First-principles data

compound & space group & theory & result \\
\hline
rhombohedral K3SbSe4 & R3c & r²SCAN+rVV10 & Se 4p-band center vs. VBM (occupied states) -1.26 eV \\
orthorhombic InCuSb2Se5 & Cmc2_1 & r²SCAN+rVV10 & Sb 5s-band center vs. VBM (occupied states) -8.94 eV; number of 5p electrons per antimony atom in filled states 2.5; number of 4p electrons per selenium atom in filled states 4.5; Se 4p-band center vs. VBM (occupied states) -3.17 eV \\
monoclinic HgAgTlS2 & C2/m & r²SCAN+rVV10 & Hg 5d-band center vs. VBM (occupied states) -7.13 eV; number of 3p electrons per sulfur atom in filled states 4.9; S 3p-band center vs. VBM (occupied states) -2.93 eV \\
BaEuI4 & C2/c & r²SCAN+rVV10 & I 5p-band center vs. VBM (occupied states) -3.62 eV \\
Mg2In3CrS8 & R-3m & r²SCAN & S 3p-band center vs. VBM (occupied states) -2.07 eV \\
BaSnS3 & Pnma & r²SCAN+rVV10 & S 3p-band center vs. VBM (occupied states) -1.95 eV \\
monoclinic CdCeNa2Se4 & P2/m & r²SCAN+rVV10 & Se 4p-band center vs. VBM (occupied states) -1.61 eV \\
KGe5Br11 & C2/m & r²SCAN+rVV10 & Br 4p-band center vs. VBM (occupied states) -2.35 eV \\
CsSrAsCl6 & P312 & r²SCAN+rVV10 & Cl 3p-band center vs. VBM (occupied states) -1.71 eV \\
tetragonal GaCuBr4 & P-42c & r²SCAN+rVV10 & Br 4p-band center vs. VBM (occupied states) -3.35 eV \\
RaGdCuSe3 & Cmcm & r²SCAN+rVV10 & Se 4p-band center vs. VBM (occupied states) -2.59 eV \\
monoclinic AgTlKCl6 & C2 & r²SCAN+rVV10 & Ag 4d-band center vs. VBM (occupied states) -3.10 eV; number of 3p electrons per chlorine atom in filled states 5.5; Cl 3p-band center vs. VBM (occupied states) -1.93 eV \\
monoclinic K3CmBr6 & P2_1/c & r²SCAN+rVV10 & Br 4p-band center vs. VBM (occupied states) -1.16 eV \\
monoclinic Ag2Y2Te3S & Cm & r²SCAN+rVV10 & Te 5p-band center vs. VBM (occupied states) -2.77 eV; number of 3p electrons per sulfur atom in filled states 4.8; S 3p-band center vs. VBM (occupied states) -3.59 eV \\
Cs2PbZn2Se4 & C2/m & r²SCAN+rVV10 & Zn 3d-band center vs. VBM (occupied states) -6.82 eV; number of 4p electrons per selenium atom in filled states 5.1; Se 4p-band center vs. VBM (occupied states) -2.17 eV \\
monoclinic Fe2TlCsCl8 & C2/m & r²SCAN+U+rVV10 & Fe 3d-band center vs. VBM (occupied states) -5.29 eV; number of 3p electrons per chlorine atom in filled states 5.5; Cl 3p-band center vs. VBM (occupied states) -1.51 eV \\
trigonal ThK2I6 & P-31m & r²SCAN+rVV10 & I 5p-band center vs. VBM (occupied states) -0.96 eV \\
monoclinic As5Te7I & Cm & r²SCAN+rVV10 & Te 5p-band center vs. VBM (occupied states) -2.72 eV; number of 5p electrons per iodine atom in filled states 5.0; I 5p-band center vs. VBM (occupied states) -3.23 eV \\
Cu2SnS2 & Pm & r²SCAN & S 3p-band center vs. VBM (occupied states) -4.16 eV \\
Cu6GeMoS8 & P63mc & r²SCAN & Mo 4d-band center vs. VBM (occupied states) -4.36 eV; number of 3p electrons per sulfur atom in filled states 4.7; S 3p-band center vs. VBM (occupied states) -4.06 eV \\
LiAgNpCl6 & P-31c & r²SCAN+U & Cl 3p-band center vs. VBM (occupied states) -2.26 eV \\
rhombohedral NpMnBa3S6 & R-3c & r²SCAN+rVV10 & Np 5f-band center vs. VBM (occupied states) -1.46 eV; number of 3p electrons per sulfur atom in filled states 5.1; S 3p-band center vs. VBM (occupied states) -2.64 eV \\
monoclinic PuCrCsCl6 & C2 & r²SCAN+U & Pu 5f-band center vs. VBM (occupied states) -1.13 eV; number of 3p electrons per chlorine atom in filled states 5.5; Cl 3p-band center vs. VBM (occupied states) -3.41 eV \\
Ge3AsP2 & C2/m & r²SCAN+rVV10 & As 4p-band center vs. VBM (occupied states) -3.47 eV; number of 3p electrons per phosphorus atom in filled states 3.5; P 3p-band center vs. VBM (occupied states) -3.65 eV \\
LiTl2CrBr6 & P21/c & r²SCAN+U+rVV10 & Br 4p-band center vs. VBM (occupied states) -1.91 eV \\
K2PbMgCl6 & P21/c & r²SCAN+rVV10 & Cl 3p-band center vs. VBM (occupied states) -1.53 eV \\
orthorhombic MnPb3Cl8 & C222 & r²SCAN+U+rVV10 & Cl 3p-band center vs. VBM (occupied states) -2.36 eV \\
monoclinic Np2NaK3Se6 & C2/m & r²SCAN+rVV10 & Se 4p-band center vs. VBM (occupied states) -1.52 eV \\
triclinic PuCs3S3 & P-1 & r²SCAN+rVV10 & S 3p-band center vs. VBM (occupied states) -2.27 eV \\
Eu(SH)I & P63mc & r²SCAN+rVV10 & S 3p-band center vs. VBM (occupied states) -4.55 eV; number of 5p electrons per iodine atom in filled states 5.3; I 5p-band center vs. VBM (occupied states) -3.93 eV \\
Rb2SnBr2Cl4 & I4/mmm & r²SCAN+rVV10 & Br 4p-band center vs. VBM (occupied states) -1.11 eV; number of 3p electrons per chlorine atom in filled states 5.5; Cl 3p-band center vs. VBM (occupied states) -1.63 eV \\
cubic PbCs4Ge3Cl12 & Im-3m & r²SCAN+rVV10 & Ge 4s-band center vs. VBM (occupied states) -7.12 eV; number of 4p electrons per germanium atom in filled states 1.6; number of 3p electrons per chlorine atom in filled states 5.5; Cl 3p-band center vs. VBM (occupied states) -3.82 eV \\